First-principles data

| compound | space group | system | method | remark | result |
|---|---|---|---|---|---|
| K2SnBi | Pbcm | r2SCAN structure, axes c < a < b | PBEsol + Boltzmann transport with a constant mean free path | the same calculation in r2SCAN missed its lab check; without dispersion, so weakly bound layers or chains may lie too far apart; a component's sign depends on the scattering that is assumed; so anisotropic that a polycrystal's value can lie far from the mean | ordinary Hall effect (OHE) coefficient in a weak a-axis magnetic field at 295 K (negative for electrons) -45.7 ×10⁻¹⁰ m³/C; low-field Hall coefficient R_0 for H ∥ b at T = 295 K -26.2 ×10⁻¹⁰ m³/C; R_H (ordinary, B → 0, B ∥ c, T = 295 K, negative if electron-like) -216 ×10⁻¹⁰ m³/C; 295 K ordinary Hall coeff. (low field, avg. over directions, − for electrons, + for holes) -96.0 ×10⁻¹⁰ m³/C |
| LuCoGe2 | Cmcm | at the r2SCAN equilibrium geometry, lattice constants ordered a < c < b | LAK + Boltzmann transport with a constant mean free path | the same calculation in r2SCAN missed its lab check; so anisotropic that a polycrystal's value can lie far from the mean | ordinary Hall effect (OHE) coefficient in a weak a-axis magnetic field at 295 K (negative for electrons) 2.75 ×10⁻¹⁰ m³/C; low-field Hall coefficient R_0 for H ∥ b at T = 295 K 0.320 ×10⁻¹⁰ m³/C; R_H (ordinary, B → 0, B ∥ c, T = 295 K, negative if electron-like) 1.82 ×10⁻¹⁰ m³/C; 295 K ordinary Hall coeff. (low field, avg. over directions, − for electrons, + for holes) 1.63 ×10⁻¹⁰ m³/C |
| ZrB12 | Fm-3m | r2SCAN structure | r2SCAN + spin-orbit coupling + Boltzmann transport with a constant mean free path | the same calculation in r2SCAN missed its lab check | ordinary low-field Hall coefficient R_H at 295 K (negative for electrons) -2.30 ×10⁻¹⁰ m³/C |
| Chevrel-phase lanthanum molybdenum sulfide | - | after r2SCAN structural relaxation | r2SCAN + Boltzmann transport with a constant mean free path | this method missed its lab check; so anisotropic that a polycrystal's value can lie far from the mean | ordinary Hall effect (OHE) coefficient in a weak a-axis magnetic field at 295 K (negative for electrons) 8.50 ×10⁻¹⁰ m³/C; R_H (ordinary, B → 0, B ∥ c, T = 295 K, negative if electron-like) 29.0 ×10⁻¹⁰ m³/C; 295 K ordinary Hall coeff. (low field, avg. over directions, − for electrons, + for holes) 15.3 ×10⁻¹⁰ m³/C |
| CaAuBi | P63mc | after r2SCAN structural relaxation | r2SCAN + Boltzmann transport with a constant mean free path | this method missed its lab check; without dispersion, so weakly bound layers or chains may lie too far apart; its Fermi surface is small, so slight doping could change this greatly; the mean Hall coefficient's sign depends on the scattering that is assumed; the bands' parts of the mean Hall coefficient nearly cancel, so unequal scattering could change even its sign; so anisotropic that a polycrystal's value can lie far from the mean | ordinary Hall effect (OHE) coefficient in a weak a-axis magnetic field at 295 K (negative for electrons) 44.1 ×10⁻¹⁰ m³/C; R_H (ordinary, B → 0, B ∥ c, T = 295 K, negative if electron-like) -58.6 ×10⁻¹⁰ m³/C; 295 K ordinary Hall coeff. (low field, avg. over directions, − for electrons, + for holes) 9.88 ×10⁻¹⁰ m³/C |
| beta1-Cu3Al | Fm-3m | after r2SCAN structural relaxation | PBEsol + Boltzmann transport with a constant mean free path | the same calculation in r2SCAN missed its lab check; the lattice has imaginary phonons at 295 K in one or more functionals | ordinary low-field Hall coefficient R_H at 295 K (negative for electrons) 0.477 ×10⁻¹⁰ m³/C |
| Li3Tl | Fm-3m | after r2SCAN structural relaxation | r2SCAN + spin-orbit coupling + Boltzmann transport with a constant relaxation time | the same calculation in r2SCAN missed its lab check on Hall coefficients for a constant mean free path | ordinary low-field Hall coefficient R_H at 295 K (negative for electrons) 0.870 ×10⁻¹⁰ m³/C |
| ScAg2In | Fm-3m | - | PBEsol + Boltzmann transport with electron-phonon scattering | the same calculation in r2SCAN missed its lab check on Hall coefficients for a constant mean free path | ordinary low-field Hall coefficient R_H at 295 K (negative for electrons) 0.999 ×10⁻¹⁰ m³/C; lattice-scattering-limited Hall mobility at 295 K 5.1 cm2/V·s |
| SrAu2Sn2 | P4/nmm | after r2SCAN structural relaxation | PBEsol + Boltzmann transport with a constant relaxation time | the same calculation in r2SCAN missed its lab check on Hall coefficients for a constant mean free path | ordinary Hall effect (OHE) coefficient in a weak a-axis magnetic field at 295 K (negative for electrons) 5.90 ×10⁻¹⁰ m³/C; R_H (ordinary, B → 0, B ∥ c, T = 295 K, negative if electron-like) -1.55 ×10⁻¹⁰ m³/C; 295 K ordinary Hall coeff. (low field, avg. over directions, − for electrons, + for holes) 3.42 ×10⁻¹⁰ m³/C |
| Li2CdSn | Fm-3m | r2SCAN structure | r2SCAN + Boltzmann transport with a constant mean free path | this method missed its lab check; the lattice has imaginary phonons at 295 K in one or more functionals; the mean Hall coefficient's sign depends on the scattering that is assumed; the bands' parts of the mean Hall coefficient nearly cancel, so unequal scattering could change even its sign | ordinary low-field Hall coefficient R_H at 295 K (negative for electrons) 1.26 ×10⁻¹⁰ m³/C |
| La2Cu2In | P4/mbm | after r2SCAN structural relaxation | r2SCAN + spin-orbit coupling + Boltzmann transport with a constant mean free path | the same calculation in r2SCAN missed its lab check; the mean Hall coefficient's sign depends on the scattering that is assumed | ordinary Hall effect (OHE) coefficient in a weak a-axis magnetic field at 295 K (negative for electrons) 0.507 ×10⁻¹⁰ m³/C; R_H (ordinary, B → 0, B ∥ c, T = 295 K, negative if electron-like) 2.83 ×10⁻¹⁰ m³/C; 295 K ordinary Hall coeff. (low field, avg. over directions, − for electrons, + for holes) 1.28 ×10⁻¹⁰ m³/C |
| LuSn2 | Cmcm | crystal structure from r2SCAN, cell edges c, a, b in order of increasing length | LAK + Boltzmann transport with a constant relaxation time | the same calculation in r2SCAN missed its lab check on Hall coefficients for a constant mean free path; the mean Hall coefficient's sign depends on the scattering that is assumed | ordinary Hall effect (OHE) coefficient in a weak a-axis magnetic field at 295 K (negative for electrons) -0.847 ×10⁻¹⁰ m³/C; low-field Hall coefficient R_0 for H ∥ b at T = 295 K -0.903 ×10⁻¹⁰ m³/C; R_H (ordinary, B → 0, B ∥ c, T = 295 K, negative if electron-like) -1.05 ×10⁻¹⁰ m³/C; 295 K ordinary Hall coeff. (low field, avg. over directions, − for electrons, + for holes) -0.933 ×10⁻¹⁰ m³/C |
| K2Ni12As7 | P-6 | after r2SCAN structural relaxation | r2SCAN + spin-orbit coupling + Boltzmann transport with a constant mean free path | the same calculation in r2SCAN missed its lab check; the mean Hall coefficient's sign depends on the scattering that is assumed; so anisotropic that a polycrystal's value can lie far from the mean | ordinary Hall effect (OHE) coefficient in a weak a-axis magnetic field at 295 K (negative for electrons) -2.83 ×10⁻¹⁰ m³/C; R_H (ordinary, B → 0, B ∥ c, T = 295 K, negative if electron-like) 1.30 ×10⁻¹⁰ m³/C; 295 K ordinary Hall coeff. (low field, avg. over directions, − for electrons, + for holes) -1.45 ×10⁻¹⁰ m³/C |
| YAg | Pm-3m | - | r2SCAN + Boltzmann transport with electron-phonon scattering | this method missed its lab check on Hall coefficients for a constant mean free path | ordinary low-field Hall coefficient R_H at 295 K (negative for electrons) 1.18 ×10⁻¹⁰ m³/C; lattice-scattering-limited Hall mobility at 295 K 6.8 cm2/V·s |
| Lu3Ir3Ga8 | Immm | r2SCAN structure, axes a < b < c | PBEsol + Boltzmann transport with a constant relaxation time | the same calculation in r2SCAN missed its lab check on Hall coefficients for a constant mean free path; the mean Hall coefficient's sign depends on the scattering that is assumed; so anisotropic that a polycrystal's value can lie far from the mean | ordinary Hall effect (OHE) coefficient in a weak a-axis magnetic field at 295 K (negative for electrons) -5.85 ×10⁻¹⁰ m³/C; low-field Hall coefficient R_0 for H ∥ b at T = 295 K -1.70 ×10⁻¹⁰ m³/C; R_H (ordinary, B → 0, B ∥ c, T = 295 K, negative if electron-like) -0.938 ×10⁻¹⁰ m³/C; 295 K ordinary Hall coeff. (low field, avg. over directions, − for electrons, + for holes) -2.83 ×10⁻¹⁰ m³/C |
| Ni3Sn-type lanthanum trialuminide | P63/mmc | after r2SCAN structural relaxation | PBEsol + Boltzmann transport with a constant relaxation time | the same calculation in r2SCAN missed its lab check on Hall coefficients for a constant mean free path; the mean Hall coefficient's sign depends on the scattering that is assumed; so anisotropic that a polycrystal's value can lie far from the mean | ordinary Hall effect (OHE) coefficient in a weak a-axis magnetic field at 295 K (negative for electrons) 5.10 ×10⁻¹⁰ m³/C; R_H (ordinary, B → 0, B ∥ c, T = 295 K, negative if electron-like) 2.10 ×10⁻¹⁰ m³/C; 295 K ordinary Hall coeff. (low field, avg. over directions, − for electrons, + for holes) 4.10 ×10⁻¹⁰ m³/C |
| HgIn | R-3m | after r2SCAN structural relaxation | r2SCAN + Boltzmann transport with a constant relaxation time | this method missed its lab check on Hall coefficients for a constant mean free path | ordinary Hall effect (OHE) coefficient in a weak a-axis magnetic field at 295 K (negative for electrons) -0.447 ×10⁻¹⁰ m³/C; R_H (ordinary, B → 0, B ∥ c, T = 295 K, negative if electron-like) -0.331 ×10⁻¹⁰ m³/C; 295 K ordinary Hall coeff. (low field, avg. over directions, − for electrons, + for holes) -0.409 ×10⁻¹⁰ m³/C |
| Rh3Ga5 | P-1 | r2SCAN structure, axes a < b < c | PBEsol + Boltzmann transport with a constant relaxation time | the same calculation in r2SCAN missed its lab check on Hall coefficients for a constant mean free path; a component's sign depends on the scattering that is assumed | 295 K ordinary Hall coeff. (low field, avg. over directions, − for electrons, + for holes) 22.4 ×10⁻¹⁰ m³/C |
| AuCu3-type lanthanum tristannide | - | after r2SCAN structural relaxation | LAK + Boltzmann transport with a constant relaxation time | the same calculation in r2SCAN missed its lab check on Hall coefficients for a constant mean free path | ordinary low-field Hall coefficient R_H at 295 K (negative for electrons) -0.582 ×10⁻¹⁰ m³/C |
| MoNi4 | I4/m | after r2SCAN structural relaxation | PBEsol + Boltzmann transport with a constant mean free path | the same calculation in r2SCAN missed its lab check | ordinary Hall effect (OHE) coefficient in a weak a-axis magnetic field at 295 K (negative for electrons) 0.494 ×10⁻¹⁰ m³/C; R_H (ordinary, B → 0, B ∥ c, T = 295 K, negative if electron-like) 1.57 ×10⁻¹⁰ m³/C; 295 K ordinary Hall coeff. (low field, avg. over directions, − for electrons, + for holes) 0.853 ×10⁻¹⁰ m³/C |
| LaZn5 | P6/mmm | after r2SCAN structural relaxation | PBEsol + Boltzmann transport with a constant mean free path | the same calculation in r2SCAN missed its lab check | ordinary Hall effect (OHE) coefficient in a weak a-axis magnetic field at 295 K (negative for electrons) -0.428 ×10⁻¹⁰ m³/C; R_H (ordinary, B → 0, B ∥ c, T = 295 K, negative if electron-like) 6.59 ×10⁻¹⁰ m³/C; 295 K ordinary Hall coeff. (low field, avg. over directions, − for electrons, + for holes) 1.91 ×10⁻¹⁰ m³/C |
| NiCo2S4 | Fd-3m | r2SCAN structure | r2SCAN + Boltzmann transport with a constant mean free path | this method missed its lab check | ordinary low-field Hall coefficient R_H at 295 K (negative for electrons) -4.38 ×10⁻¹⁰ m³/C |
| lutetium tritelluride | Cmcm | at the r2SCAN equilibrium geometry, lattice constants ordered a < c < b | HSE06 + Boltzmann transport with a constant relaxation time | the same calculation in r2SCAN missed its lab check on Hall coefficients for a constant mean free path; without dispersion, so weakly bound layers or chains may lie too far apart; so anisotropic that a polycrystal's value can lie far from the mean; numerically unsure, as it hardly conducts in one direction | ordinary Hall effect (OHE) coefficient in a weak a-axis magnetic field at 295 K (negative for electrons) -4.78 ×10⁻¹⁰ m³/C; low-field Hall coefficient R_0 for H ∥ b at T = 295 K 0.613 ×10⁻¹⁰ m³/C; R_H (ordinary, B → 0, B ∥ c, T = 295 K, negative if electron-like) -7.85 ×10⁻¹⁰ m³/C; 295 K ordinary Hall coeff. (low field, avg. over directions, − for electrons, + for holes) -4.01 ×10⁻¹⁰ m³/C |
| cubic Laves phase Al2Lu | Fd-3m | r2SCAN structure | r2SCAN + Boltzmann transport with a constant relaxation time | this method missed its lab check on Hall coefficients for a constant mean free path | ordinary low-field Hall coefficient R_H at 295 K (negative for electrons) 3.85 ×10⁻¹⁰ m³/C |
| rock-salt ScBi | Fm-3m | - | PBEsol + Boltzmann transport with electron-phonon scattering | the same calculation in r2SCAN missed its lab check on Hall coefficients for a constant mean free path; without dispersion, so weakly bound layers or chains may lie too far apart | ordinary low-field Hall coefficient R_H at 295 K (negative for electrons) 7.54 ×10⁻¹⁰ m³/C; lattice-scattering-limited Hall mobility at 295 K 43 cm2/V·s |
| SrMg2Pd | Cmcm | r2SCAN structure, axes a < c < b | r2SCAN + Boltzmann transport with a constant relaxation time | this method missed its lab check on Hall coefficients for a constant mean free path; a component's sign depends on the scattering that is assumed; so anisotropic that a polycrystal's value can lie far from the mean | ordinary Hall effect (OHE) coefficient in a weak a-axis magnetic field at 295 K (negative for electrons) -1.69 ×10⁻¹⁰ m³/C; low-field Hall coefficient R_0 for H ∥ b at T = 295 K 0.680 ×10⁻¹⁰ m³/C; R_H (ordinary, B → 0, B ∥ c, T = 295 K, negative if electron-like) 1.00 ×10⁻¹⁰ m³/C; 295 K ordinary Hall coeff. (low field, avg. over directions, − for electrons, + for holes) -0.004 ×10⁻¹⁰ m³/C |
| ScZn2 | P63/mmc | after r2SCAN structural relaxation | r2SCAN + Boltzmann transport with a constant mean free path | this method missed its lab check; the bands' parts of the mean Hall coefficient nearly cancel, so unequal scattering could change even its sign | ordinary Hall effect (OHE) coefficient in a weak a-axis magnetic field at 295 K (negative for electrons) -1.27 ×10⁻¹⁰ m³/C; R_H (ordinary, B → 0, B ∥ c, T = 295 K, negative if electron-like) -2.10 ×10⁻¹⁰ m³/C; 295 K ordinary Hall coeff. (low field, avg. over directions, − for electrons, + for holes) -1.55 ×10⁻¹⁰ m³/C |
| C15 Laves phase BaPd2 | Fd-3m | after r2SCAN structural relaxation | HSE06 + Boltzmann transport with a constant relaxation time | the same calculation in r2SCAN missed its lab check on Hall coefficients for a constant mean free path; the mean Hall coefficient's sign depends on the scattering that is assumed | ordinary low-field Hall coefficient R_H at 295 K (negative for electrons) 13.8 ×10⁻¹⁰ m³/C |
| CuZr2S4 | Fd-3m | r2SCAN structure | PBEsol + Boltzmann transport with a constant mean free path | the same calculation in r2SCAN missed its lab check | ordinary low-field Hall coefficient R_H at 295 K (negative for electrons) -8.15 ×10⁻¹⁰ m³/C |
| ZrPtGa | P-62c | r2SCAN structure | r2SCAN + Boltzmann transport with a constant mean free path | this method missed its lab check; so anisotropic that a polycrystal's value can lie far from the mean | ordinary Hall effect (OHE) coefficient in a weak a-axis magnetic field at 295 K (negative for electrons) -8.56 ×10⁻¹⁰ m³/C; R_H (ordinary, B → 0, B ∥ c, T = 295 K, negative if electron-like) -11.5 ×10⁻¹⁰ m³/C; 295 K ordinary Hall coeff. (low field, avg. over directions, − for electrons, + for holes) -9.53 ×10⁻¹⁰ m³/C |
| NaAuSn | Pnma | r2SCAN-optimized geometry with lattice parameters b < a < c | LAK + Boltzmann transport with a constant relaxation time | the same calculation in r2SCAN missed its lab check on Hall coefficients for a constant mean free path | ordinary Hall effect (OHE) coefficient in a weak a-axis magnetic field at 295 K (negative for electrons) 1.24 ×10⁻¹⁰ m³/C; low-field Hall coefficient R_0 for H ∥ b at T = 295 K -1.92 ×10⁻¹⁰ m³/C; R_H (ordinary, B → 0, B ∥ c, T = 295 K, negative if electron-like) -4.32 ×10⁻¹⁰ m³/C; 295 K ordinary Hall coeff. (low field, avg. over directions, − for electrons, + for holes) -1.67 ×10⁻¹⁰ m³/C |
| BaZn2Sn2 | P4/nmm | after r2SCAN structural relaxation | r2SCAN + Boltzmann transport with a constant relaxation time | this method missed its lab check on Hall coefficients for a constant mean free path; may not be converged; so anisotropic that a polycrystal's value can lie far from the mean | ordinary Hall effect (OHE) coefficient in a weak a-axis magnetic field at 295 K (negative for electrons) 2.31 ×10⁻¹⁰ m³/C; R_H (ordinary, B → 0, B ∥ c, T = 295 K, negative if electron-like) 1.00 ×10⁻¹⁰ m³/C; 295 K ordinary Hall coeff. (low field, avg. over directions, − for electrons, + for holes) 1.87 ×10⁻¹⁰ m³/C |